First-principles data

transition-state theory with Eckart tunneling on CCSD(T)//ωB97X-D3(BJ) (ωB97X-V for some structures) gives the gas-phase protolysis RuCl2(CO)3 + CH3OH → Ru(CH3O)Cl(CO)3 + HCl (remark: the same calculation in ωB97M-V missed its lab check on rates; the pair may be trapped as a complex; its basis overbinds saddles with such heavy atoms, so the barrier is probably too low) a log₁₀ of the second-order rate constant (cm³ molecule⁻¹ s⁻¹) in the infinite-pressure limit at 100 °C of -17.2, a log₁₀ of the second-order rate constant (cm³ molecule⁻¹ s⁻¹) in the infinite-pressure limit at 200 °C of -16.5, a log₁₀ of the second-order rate constant (cm³ molecule⁻¹ s⁻¹) in the infinite-pressure limit at 300 °C of -16.0 and a log₁₀ of the second-order rate constant (cm³ molecule⁻¹ s⁻¹) in the infinite-pressure limit at 400 °C of -15.7.

transition-state theory with Eckart tunneling on PBE0-D3(BJ)//ωB97X-D3(BJ) (ωB97X-V for some structures) predicts that the metathesis reaction RuOF₄ + Al(C₂H₅)₃ → RuO(C₂H₅)F₃ + Al(C₂H₅)₂F in the gas phase (remark: not checked against measurements; overstated, as the saddle lies below the reactants) has a log₁₀ of the second-order rate constant (cm³ molecule⁻¹ s⁻¹) in the infinite-pressure limit at 100 °C of -9.6, a log₁₀ of the second-order rate constant (cm³ molecule⁻¹ s⁻¹) in the infinite-pressure limit at 200 °C of -10.2, a log₁₀ of the second-order rate constant (cm³ molecule⁻¹ s⁻¹) in the infinite-pressure limit at 300 °C of -10.9 and a log₁₀ of the second-order rate constant (cm³ molecule⁻¹ s⁻¹) in the infinite-pressure limit at 400 °C of -11.5.

transition-state theory with Eckart tunneling on ωB97M-V//ωB97X-D3(BJ) gives the metathesis reaction GaH₂(C₂H₅) + SiH₄ → GaH₃ + SiH₃CH₂CH₃ in the gas phase (remark: not checked against measurements) a log₁₀ of the second-order rate constant (cm³ molecule⁻¹ s⁻¹) in the infinite-pressure limit at 100 °C of -30.0, a log₁₀ of the second-order rate constant (cm³ molecule⁻¹ s⁻¹) in the infinite-pressure limit at 200 °C of -26.6, a log₁₀ of the second-order rate constant (cm³ molecule⁻¹ s⁻¹) in the infinite-pressure limit at 300 °C of -24.3 and a log₁₀ of the second-order rate constant (cm³ molecule⁻¹ s⁻¹) in the infinite-pressure limit at 400 °C of -22.6.

transition-state theory with Eckart tunneling on ωB97M-V//ωB97X-D3(BJ) predicts that the metathesis reaction In(CH₃)₃ + SnCl₄ → In(CH₃)₂Cl + Sn(CH₃)Cl₃ in the gas phase (remark: not checked against measurements) has a log₁₀ of the second-order rate constant (cm³ molecule⁻¹ s⁻¹) in the infinite-pressure limit at 100 °C of -17.0, a log₁₀ of the second-order rate constant (cm³ molecule⁻¹ s⁻¹) in the infinite-pressure limit at 200 °C of -16.7, a log₁₀ of the second-order rate constant (cm³ molecule⁻¹ s⁻¹) in the infinite-pressure limit at 300 °C of -16.4 and a log₁₀ of the second-order rate constant (cm³ molecule⁻¹ s⁻¹) in the infinite-pressure limit at 400 °C of -16.2.

transition-state theory with Eckart tunneling on ωB97M-V//ωB97X-D3(BJ) predicts that the gas-phase abstraction Rh(Me-amd)(CO)₂ + CH₃ → Rh(CH₃NC(CH₂)NCH₃)(CO)₂ + CH₄ (Me-amd: N,N'-dimethylacetamidinate) (remark: not checked against measurements) has a log₁₀ of the second-order rate constant (cm³ molecule⁻¹ s⁻¹) in the infinite-pressure limit at 100 °C of -18.9, a log₁₀ of the second-order rate constant (cm³ molecule⁻¹ s⁻¹) in the infinite-pressure limit at 200 °C of -17.9, a log₁₀ of the second-order rate constant (cm³ molecule⁻¹ s⁻¹) in the infinite-pressure limit at 300 °C of -17.2 and a log₁₀ of the second-order rate constant (cm³ molecule⁻¹ s⁻¹) in the infinite-pressure limit at 400 °C of -16.7.

transition-state theory with Eckart tunneling on ωB97M-V//ωB97X-D3(BJ) predicts that the reaction of Ga(CH₃)₃ with CH₃SH to form Ga(CH₃S)(CH₃)₂ and CH₄ in the gas phase (remark: this method missed its lab check on rates) has a log₁₀ of the second-order rate constant (cm³ molecule⁻¹ s⁻¹) in the infinite-pressure limit at 100 °C of -20.9, a log₁₀ of the second-order rate constant (cm³ molecule⁻¹ s⁻¹) in the infinite-pressure limit at 200 °C of -19.5, a log₁₀ of the second-order rate constant (cm³ molecule⁻¹ s⁻¹) in the infinite-pressure limit at 300 °C of -18.6 and a log₁₀ of the second-order rate constant (cm³ molecule⁻¹ s⁻¹) in the infinite-pressure limit at 400 °C of -17.8.

transition-state theory with Eckart tunneling on PW6B95-D3(BJ)//ωB97X-D3(BJ) predicts that the abstraction reaction of Al(CH₃CH(CH₃)O)(CH₃)₂ with F in the gas phase, yielding Al(CH₃C(CH₃)O)(CH₃)₂ and HF (remark: in ωB97M-V at 300 °C it's limited by collisions, so only an upper bound; overstated, as the saddle lies below the reactants; the pair may be trapped as a complex) has a log₁₀ of the second-order rate constant (cm³ molecule⁻¹ s⁻¹) in the infinite-pressure limit at 100 °C of -9.3, a log₁₀ of the second-order rate constant (cm³ molecule⁻¹ s⁻¹) in the infinite-pressure limit at 200 °C of -9.2, a log₁₀ of the second-order rate constant (cm³ molecule⁻¹ s⁻¹) in the infinite-pressure limit at 300 °C of -9.2 and a log₁₀ of the second-order rate constant (cm³ molecule⁻¹ s⁻¹) in the infinite-pressure limit at 400 °C of -9.1.

transition-state theory with Eckart tunneling on r2SCAN-D4//ωB97X-D3(BJ) gives the gas-phase ligand exchange Cu(acac)2 + Al(CH3)3 → Cu(acac)(CH3) + Al(acac)(CH3)2 (acac: acetylacetonate) (remark: not checked against measurements; overstated, as the saddle lies below the reactants) a log₁₀ of the second-order rate constant (cm³ molecule⁻¹ s⁻¹) in the infinite-pressure limit at 100 °C of -16.3, a log₁₀ of the second-order rate constant (cm³ molecule⁻¹ s⁻¹) in the infinite-pressure limit at 200 °C of -16.2, a log₁₀ of the second-order rate constant (cm³ molecule⁻¹ s⁻¹) in the infinite-pressure limit at 300 °C of -16.0 and a log₁₀ of the second-order rate constant (cm³ molecule⁻¹ s⁻¹) in the infinite-pressure limit at 400 °C of -15.9.

transition-state theory with Eckart tunneling on PBE0-D3(BJ)//ωB97X-D3(BJ) gives the insertion reaction SiBr₄ + GeH₂ → GeH₂BrSiBr₃ in the gas phase (remark: the same calculation in ωB97M-V missed its lab check on rates; overstated, as the saddle lies below the reactants; may be far slower at low pressure) a log₁₀ of the second-order rate constant (cm³ molecule⁻¹ s⁻¹) in the infinite-pressure limit at 100 °C of -11.5, a log₁₀ of the second-order rate constant (cm³ molecule⁻¹ s⁻¹) in the infinite-pressure limit at 200 °C of -12.0, a log₁₀ of the second-order rate constant (cm³ molecule⁻¹ s⁻¹) in the infinite-pressure limit at 300 °C of -12.2 and a log₁₀ of the second-order rate constant (cm³ molecule⁻¹ s⁻¹) in the infinite-pressure limit at 400 °C of -12.4.

transition-state theory with Eckart tunneling on PBE0-D3(BJ)//ωB97X-D3(BJ) gives the gas-phase abstraction Cu(dmap)2 + CH3 → Cu(CH3N(CH3)CH2C(CH3)O)(dmap) + CH4 (dmap: 1-dimethylamino-2-propoxide) (remark: not checked against measurements; spin-contaminated) a log₁₀ of the second-order rate constant (cm³ molecule⁻¹ s⁻¹) in the infinite-pressure limit at 100 °C of -14.2, a log₁₀ of the second-order rate constant (cm³ molecule⁻¹ s⁻¹) in the infinite-pressure limit at 200 °C of -14.0, a log₁₀ of the second-order rate constant (cm³ molecule⁻¹ s⁻¹) in the infinite-pressure limit at 300 °C of -13.8 and a log₁₀ of the second-order rate constant (cm³ molecule⁻¹ s⁻¹) in the infinite-pressure limit at 400 °C of -13.7.

transition-state theory with Eckart tunneling on r2SCAN-D4//ωB97X-D3(BJ) predicts that the metathesis reaction InCl₃ + BBr₃ → InBrCl₂ + BBr₂Cl in the gas phase (remark: not checked against measurements; overstated, as the saddle lies below the reactants) has a log₁₀ of the second-order rate constant (cm³ molecule⁻¹ s⁻¹) in the infinite-pressure limit at 100 °C of -12.1, a log₁₀ of the second-order rate constant (cm³ molecule⁻¹ s⁻¹) in the infinite-pressure limit at 200 °C of -12.7, a log₁₀ of the second-order rate constant (cm³ molecule⁻¹ s⁻¹) in the infinite-pressure limit at 300 °C of -13.0 and a log₁₀ of the second-order rate constant (cm³ molecule⁻¹ s⁻¹) in the infinite-pressure limit at 400 °C of -13.3.

transition-state theory with Eckart tunneling on ωB97M-V//ωB97X-D3(BJ) predicts that the metathesis reaction BBr₂CH₃ + Al(CH₃)₃ → BBr(CH₃)₂ + Al(CH₃)₂Br in the gas phase (remark: not checked against measurements; overstated, as the saddle lies below the reactants) has a log₁₀ of the second-order rate constant (cm³ molecule⁻¹ s⁻¹) in the infinite-pressure limit at 100 °C of -14.8, a log₁₀ of the second-order rate constant (cm³ molecule⁻¹ s⁻¹) in the infinite-pressure limit at 200 °C of -14.8, a log₁₀ of the second-order rate constant (cm³ molecule⁻¹ s⁻¹) in the infinite-pressure limit at 300 °C of -14.8 and a log₁₀ of the second-order rate constant (cm³ molecule⁻¹ s⁻¹) in the infinite-pressure limit at 400 °C of -14.8.

transition-state theory with Eckart tunneling on CCSD(T)//ωB97X-D3(BJ) predicts that the gas-phase protolysis InHCl2 + H2 → InH2Cl + HCl (remark: the same calculation in ωB97M-V missed its lab check on rates; its basis overbinds saddles with such heavy atoms, so the barrier is probably too low) has a log₁₀ of the second-order rate constant (cm³ molecule⁻¹ s⁻¹) in the infinite-pressure limit at 100 °C of -29.7, a log₁₀ of the second-order rate constant (cm³ molecule⁻¹ s⁻¹) in the infinite-pressure limit at 200 °C of -25.9, a log₁₀ of the second-order rate constant (cm³ molecule⁻¹ s⁻¹) in the infinite-pressure limit at 300 °C of -23.4 and a log₁₀ of the second-order rate constant (cm³ molecule⁻¹ s⁻¹) in the infinite-pressure limit at 400 °C of -21.7.

transition-state theory with Eckart tunneling on PBE0-D3(BJ)//ωB97X-D3(BJ) gives the reaction of Mo(CH₂CHCH₂)₄ with CH₃OH to form Mo(CH₂CHCH₂)₃(CH₃O) and CH₃CHCH₂ in the gas phase (remark: the same calculation in ωB97M-V missed its lab check on rates) a log₁₀ of the second-order rate constant (cm³ molecule⁻¹ s⁻¹) in the infinite-pressure limit at 100 °C of -22.9, a log₁₀ of the second-order rate constant (cm³ molecule⁻¹ s⁻¹) in the infinite-pressure limit at 200 °C of -21.1, a log₁₀ of the second-order rate constant (cm³ molecule⁻¹ s⁻¹) in the infinite-pressure limit at 300 °C of -19.9 and a log₁₀ of the second-order rate constant (cm³ molecule⁻¹ s⁻¹) in the infinite-pressure limit at 400 °C of -19.0.

transition-state theory with Eckart tunneling on ωB97M-V//ωB97X-D3(BJ) predicts that the formation of PtO(CH₂CHCH₂)₂ and N₂ from Pt(CH₂CHCH₂)₂ and N₂O by gas-phase O-atom transfer (remark: this method missed its lab check on rates; a far lower saddle may exist) has a log₁₀ of the second-order rate constant (cm³ molecule⁻¹ s⁻¹) in the infinite-pressure limit at 100 °C of -39.9, a log₁₀ of the second-order rate constant (cm³ molecule⁻¹ s⁻¹) in the infinite-pressure limit at 200 °C of -34.0, a log₁₀ of the second-order rate constant (cm³ molecule⁻¹ s⁻¹) in the infinite-pressure limit at 300 °C of -30.2 and a log₁₀ of the second-order rate constant (cm³ molecule⁻¹ s⁻¹) in the infinite-pressure limit at 400 °C of -27.4.

transition-state theory with Eckart tunneling on PW6B95-D3(BJ)//ωB97X-D3(BJ) gives the metathesis reaction In(C₂H₅)F₂ + Zn(C₂H₅)₂ → In(C₂H₅)₂F + Zn(C₂H₅)F in the gas phase (remark: not checked against measurements; overstated, as the saddle lies below the reactants; the pair may be trapped as a complex) a log₁₀ of the second-order rate constant (cm³ molecule⁻¹ s⁻¹) in the infinite-pressure limit at 100 °C of -9.8, a log₁₀ of the second-order rate constant (cm³ molecule⁻¹ s⁻¹) in the infinite-pressure limit at 200 °C of -10.9, a log₁₀ of the second-order rate constant (cm³ molecule⁻¹ s⁻¹) in the infinite-pressure limit at 300 °C of -11.8 and a log₁₀ of the second-order rate constant (cm³ molecule⁻¹ s⁻¹) in the infinite-pressure limit at 400 °C of -12.4.

transition-state theory with Eckart tunneling on CCSD(T)//ωB97X-D3(BJ) gives the reaction of BBrF₂ with HF to form BF₃ and HBr in the gas phase (remark: the same calculation in ωB97M-V missed its lab check on rates; its basis overbinds saddles with such heavy atoms, so the barrier is probably too low) a log₁₀ of the second-order rate constant (cm³ molecule⁻¹ s⁻¹) in the infinite-pressure limit at 100 °C of -20.1, a log₁₀ of the second-order rate constant (cm³ molecule⁻¹ s⁻¹) in the infinite-pressure limit at 200 °C of -18.6, a log₁₀ of the second-order rate constant (cm³ molecule⁻¹ s⁻¹) in the infinite-pressure limit at 300 °C of -17.7 and a log₁₀ of the second-order rate constant (cm³ molecule⁻¹ s⁻¹) in the infinite-pressure limit at 400 °C of -16.9.

transition-state theory with Eckart tunneling on PBE0-D3(BJ)//ωB97X-D3(BJ) gives the metathesis reaction Si(CH₃)₃(OCH₃) + Al(CH₃)₃ → Si(CH₃)₄ + Al(CH₃O)(CH₃)₂ in the gas phase (remark: not checked against measurements) a log₁₀ of the second-order rate constant (cm³ molecule⁻¹ s⁻¹) in the infinite-pressure limit at 100 °C of -23.4, a log₁₀ of the second-order rate constant (cm³ molecule⁻¹ s⁻¹) in the infinite-pressure limit at 200 °C of -21.9, a log₁₀ of the second-order rate constant (cm³ molecule⁻¹ s⁻¹) in the infinite-pressure limit at 300 °C of -20.9 and a log₁₀ of the second-order rate constant (cm³ molecule⁻¹ s⁻¹) in the infinite-pressure limit at 400 °C of -20.1.

transition-state theory with Eckart tunneling on ωB97M-V//ωB97X-D3(BJ) gives the gas-phase protolysis MoH2(EtCp)2 + N2H4 → MoH2(NH2NH)(EtCp) + EtCpH (EtCpH: 1-ethylcyclopentadiene) (remark: this method missed its lab check on rates) a log₁₀ of the second-order rate constant (cm³ molecule⁻¹ s⁻¹) in the infinite-pressure limit at 100 °C of -37.7, a log₁₀ of the second-order rate constant (cm³ molecule⁻¹ s⁻¹) in the infinite-pressure limit at 200 °C of -33.0, a log₁₀ of the second-order rate constant (cm³ molecule⁻¹ s⁻¹) in the infinite-pressure limit at 300 °C of -29.8 and a log₁₀ of the second-order rate constant (cm³ molecule⁻¹ s⁻¹) in the infinite-pressure limit at 400 °C of -27.6.

transition-state theory with Eckart tunneling on PW6B95-D3(BJ)//ωB97X-D3(BJ) predicts that the metathesis reaction TaI₅ + BCl₃ → TaClI₄ + BCl₂I in the gas phase (remark: not checked against measurements) has a log₁₀ of the second-order rate constant (cm³ molecule⁻¹ s⁻¹) in the infinite-pressure limit at 100 °C of -16.5, a log₁₀ of the second-order rate constant (cm³ molecule⁻¹ s⁻¹) in the infinite-pressure limit at 200 °C of -16.2, a log₁₀ of the second-order rate constant (cm³ molecule⁻¹ s⁻¹) in the infinite-pressure limit at 300 °C of -16.0 and a log₁₀ of the second-order rate constant (cm³ molecule⁻¹ s⁻¹) in the infinite-pressure limit at 400 °C of -15.8.

transition-state theory with Eckart tunneling on r2SCAN-D4//ωB97X-D3(BJ) gives the gas-phase ligand exchange Ru(CH3)Cp(CO)2 + AlCl3 → Ru(CH3)Cl(CO)2 + AlCpCl2 (remark: not checked against measurements; in ωB97M-V at 300 °C it's limited by the products' separation, so only an upper bound; a lower saddle may exist) a log₁₀ of the second-order rate constant (cm³ molecule⁻¹ s⁻¹) in the infinite-pressure limit at 100 °C of -28.4, a log₁₀ of the second-order rate constant (cm³ molecule⁻¹ s⁻¹) in the infinite-pressure limit at 200 °C of -23.9, a log₁₀ of the second-order rate constant (cm³ molecule⁻¹ s⁻¹) in the infinite-pressure limit at 300 °C of -20.9 and a log₁₀ of the second-order rate constant (cm³ molecule⁻¹ s⁻¹) in the infinite-pressure limit at 400 °C of -19.0.

transition-state theory with Eckart tunneling on ωB97M-V//ωB97X-D3(BJ) gives the reaction of SiH₃N(CH₃)₂ with (CH₃)₃CNH₂ to form SiH₃NHC(CH₃)₃ and HN(CH₃)₂ in the gas phase (remark: this method missed its lab check on rates) a log₁₀ of the second-order rate constant (cm³ molecule⁻¹ s⁻¹) in the infinite-pressure limit at 100 °C of -30.3, a log₁₀ of the second-order rate constant (cm³ molecule⁻¹ s⁻¹) in the infinite-pressure limit at 200 °C of -27.4, a log₁₀ of the second-order rate constant (cm³ molecule⁻¹ s⁻¹) in the infinite-pressure limit at 300 °C of -25.4 and a log₁₀ of the second-order rate constant (cm³ molecule⁻¹ s⁻¹) in the infinite-pressure limit at 400 °C of -24.0.

transition-state theory with Eckart tunneling on PBE0-D3(BJ)//ωB97X-D3(BJ) predicts that the metathesis reaction MoO₂Br₂ + SiCl(CH₃)₃ → MoO₂BrCl + SiBr(CH₃)₃ in the gas phase (remark: not checked against measurements) has a log₁₀ of the second-order rate constant (cm³ molecule⁻¹ s⁻¹) in the infinite-pressure limit at 100 °C of -29.9, a log₁₀ of the second-order rate constant (cm³ molecule⁻¹ s⁻¹) in the infinite-pressure limit at 200 °C of -26.8, a log₁₀ of the second-order rate constant (cm³ molecule⁻¹ s⁻¹) in the infinite-pressure limit at 300 °C of -24.8 and a log₁₀ of the second-order rate constant (cm³ molecule⁻¹ s⁻¹) in the infinite-pressure limit at 400 °C of -23.4.

transition-state theory with Eckart tunneling on PBE0-D3(BJ)//ωB97X-D3(BJ) gives the gas-phase oxidative addition Ru(acac)2(CO) + N2H4 → Ru(acac)2(NH2)2(CO) (acac: acetylacetonate) (remark: the same calculation in ωB97M-V missed its lab check on rates; spin-contaminated; may be far slower at low pressure; the pair may be trapped as a complex) a log₁₀ of the second-order rate constant (cm³ molecule⁻¹ s⁻¹) in the infinite-pressure limit at 100 °C of -30.6, a log₁₀ of the second-order rate constant (cm³ molecule⁻¹ s⁻¹) in the infinite-pressure limit at 200 °C of -27.1, a log₁₀ of the second-order rate constant (cm³ molecule⁻¹ s⁻¹) in the infinite-pressure limit at 300 °C of -24.8 and a log₁₀ of the second-order rate constant (cm³ molecule⁻¹ s⁻¹) in the infinite-pressure limit at 400 °C of -23.2.